r²SCAN on HSE06 geometries run on ordered Hf0.5Zr0.5O2 (space group Pc, no. 7), C substitutional on O (C_O), polar orthorhombic phase, Hf and Zr in alternate (001) planes, charge +3, spin 1/2, on the O site with 2 Hf and 2 Zr at a mean 2.19 Å, about C1 symmetry, nucleus: O with 1 C at 1.39 Å, 2 Zr at 2.19 to 2.34 Å and 1 Hf at 2.25 Å, 1.39 Å from the atom with the most spin (remark: in a test radical the isotropic part was over 25% off the all-electron value) finished: isotropic ¹⁷O hyperfine coupling a = -18.4 MHz, axial ¹⁷O hyperfine coupling b (A∥ = a + 2b) = -13.1 MHz
r²SCAN+rVV10 run on anatase TiO2 with 4 Ti replaced by Ce in a supercell of 8 formula units, single SQS, relaxed to zero stress (remark: this method missed its lab check; the rutile cell is partly reconstructed; the anatase cell is probably only metastable; the anatase cell is partly reconstructed; these methods wrongly put other TiO2 phases below rutile) finished: energy relative to the rutile phase = 80.6 meV per formula unit
ωB97M-V//ωB97X-D3(BJ) run on Cl⁻ formation from gas-phase ICl2⁻ by neutral loss of ICl (remark: not checked against measurements) finished: dissociation energy at 0 K = 1.72 eV
optB88-vdW//rev-vdW-DF2 run on the reaction PtI* → Pt* + I* on Si-terminated PtSi(011) (axes b < a < c) (remark: the same calculation in rev-vdW-DF2 missed its lab check) finished: activation barrier from the adsorbed reactant = 0.24 eV
r²SCAN+rVV10 run on Al_6 cluster adsorbed on Cu(100), most stable three-dimensional or standing geometry finished: shortest Al-Al distance within the cluster = 2.61 Å, shortest distance to a surface Cu atom = 2.38 Å, net Bader charge on the cluster = 4.15 e, net Hirshfeld spin moment on the cluster = 0.0 μB, adhesion energy against the free cluster frozen in this shape (positive if bound) = 12.51 eV
r²SCAN ΔSCF on r²SCAN+rVV10 geometries run on amorphous InGaZnO4 with 6.9 OH per nm², Cl atom (in Cl2HOZr; bonded to Zr; accepting an H bond from O; one of 2 alike) of the adsorbed product of the step O-ZrCl3* + H2O → O-ZrCl2(OH)* + HCl (earlier: ZrCl4 binds at O-H and loses Cl as HCl), coverage 0.86 per nm² (remark: not checked against measurements; one small patch, and a learned potential made the glass; the surface is metastable, as it has a lower form; the product may have lower forms) finished: core-level Cl 2p3/2 binding-energy shift (relative to Cl bonded to Zr in gaseous ZrCl4) = -3.10 eV, initial-state part of the Cl 2p3/2 shift (relative to Cl bonded to Zr in gaseous ZrCl4) = -2.16 eV, final-state (screening) part of the Cl 2p3/2 shift (relative to Cl bonded to Zr in gaseous ZrCl4) = -0.94 eV
r²SCAN+rVV10 run on (111)-oriented CoSi2 with a bare surface ending in the atomic planes Si, Co, Si, surface Si atom (bonded to 3 Co, and to Cl and Mo of the adsorbate; 0.3 Å above the adsorbate-free surface's top heavy atom) beside reacted MoCl5 (split into Cl3Mo (on Co and Si), Cl (on Co and Si) and Cl (on Si)), areal coverage of 0.91 per square nanometer (remark: other products may be lower) finished: shortest bond length Si-Co = 2.19 Å, longest bond length Si-Co = 2.42 Å, bond length Si-Cl (to the adsorbate) = 2.25 Å, bond length Si-Mo (to the adsorbate) = 2.46 Å
PW6B95-D3(BJ)//ωB97X-D3(BJ) run on gas-phase abstraction Ru(CH2CHCHCH2)(PhEt) + H → Ru(cyclo[C(CH2CH2)CHCHCHCHCH])(CH2CHCHCH2) + H2, PhEt: ethylbenzene (remark: the same calculation in ωB97M-V missed its lab check on transition metals' reaction enthalpies) finished: reaction enthalpy at 298 K = -12.5 kJ/mol
PBEsol ΔSCF on HSE06 geometries run on amorphous SiO2 on β-Ga2O3(-201), mean line of the regular O atoms inside the β-Ga2O3 in a stack (remark: one small model of the interface) finished: core-level O 1s binding energy (from the valence band maximum of β-Ga2O3, calibrated to one measured line) = 529.00 eV
r²SCAN + spin-orbit coupling + Boltzmann transport with a constant mean free path run on MgZn2-type LuOs2, r2SCAN-relaxed structure (remark: not checked against measurements) finished: transverse orbital magnetoresistance Δρ/ρ (averaged over three axes, with field times mean free path at 100 T nm) = 1.5 %, transverse orbital magnetoresistance Δρ/ρ (averaged over three axes, with field times mean free path at 1000 T nm) = 47 %, longitudinal orbital magnetoresistance Δρ/ρ (averaged over three axes, with field times mean free path at 100 T nm) = 0.58 %, longitudinal orbital magnetoresistance Δρ/ρ (averaged over three axes, with field times mean free path at 1000 T nm) = 16 %
HSE06 on r²SCAN geometries run on Ge (Fd-3m) with Si on 0.781% of the Ge sites (3.4×10²⁰ cm⁻³), periodic array of neutral dopants, at the undoped r2SCAN lattice, no spin-orbit coupling, conduction band edge taken at L (remark: not checked against measurements) finished: number of free carriers per dopant in the host's bands = 0.00, calculated gap between the doped cell's filled and empty bands (at the sampled k-points) = 0.709 eV
ωB97M(2)//PBE0-D3(BJ) run on the gas-phase reaction S(OiPr)2 → S(OH)(OiPr) + propene (remark: not checked against measurements) finished: reaction enthalpy at 298 K = 80.6 kJ/mol
optB88-vdW//rev-vdW-DF2 run on Ta((CH3)3CN)(N(CH3)2)3 adsorbed on Al-terminated Al3Ta(110) (remark: the same calculation in rev-vdW-DF2 missed its lab check on binding energies) finished: harmonic free energy of adsorption at 10 Pa (200 °C) = -0.77 eV, harmonic free energy of adsorption at 10 Pa (300 °C) = -0.39 eV, harmonic free energy of adsorption at 10 Pa (400 °C) = 0.00 eV
r²SCAN+rVV10 run on polar Pca2₁ phase of Hf0.5Zr0.5O2 with 6.25 cat.% Lu and compensating vacancies on 1.56% of O sites, (111) growth plane, 0% biaxial strain, disorder represented by a single quasi-random Hf15Zr15Lu2O63 supercell finished: effective coordination number of Lu = 6.3, mean bond length of Lu = 2.217 Å, effective coordination number of Hf = 6.7, mean bond length of Hf = 2.131 Å, effective coordination number of Zr = 6.6, mean bond length of Zr = 2.142 Å
r²SCAN+rVV10//rev-vdW-DF2 run on reaction Al(N(CH3)2)(Cp)* → Al(N(CH3)2)* + (Cp)* on Al-terminated Al3Ti(110) (remark: the same calculation in rev-vdW-DF2 missed its lab check; the saddle has no imaginary mode on a rigid slab) finished: activation barrier from the adsorbed reactant = 1.07 eV
HSE06 hybrid DFT run on peroxo species hosting self-trapped holes (charge state +2) in amorphous In-Ga-Zn-O (cation composition 3:2:1), on atoms within a few Å of an O site at the top of the valence band, originally bonded to Ga at 1.80 Å, Zn at 2.03 Å, In at 2.11 Å, Fermi level at the conduction band minimum, against the perfect film (remark: a learned potential made the glass; not checked against measurements, and a related check on crystals missed; one site in one model) finished: formation energy (charge +2) = 3.37 eV